{"compound": "rhombohedral InCu3O2", "space_group": "R-3m", "system": "(0001) slab, 9.7 Å film", "method": "BLYP", "remark": "doubtful: it includes the strain energy of another functional's geometry", "surface energy σ [J/m^2]": -0.01}
{"compound": "ScSe", "system": "(001)-cut slab, about 8 Å thick, with Pb for the outermost Sc", "method": "PBE", "electronic density of states near the Fermi level (within about 0.2 eV) [states/eV per atom]": 0.521}
{"compound": "GeS", "system": "Sb at the S position in a sheet, 12.5% Sb", "method": "r2SCAN", "work function φ [eV]": 4.78}
{"compound": "hexagonal PbHgSeTe", "space_group": "P63mc", "system": "free-standing 2D crystal, 2 layers", "method": "PBEsol+D3(BJ)", "remark": "doubtful", "E_vac − E_CBM [eV]": 5.40}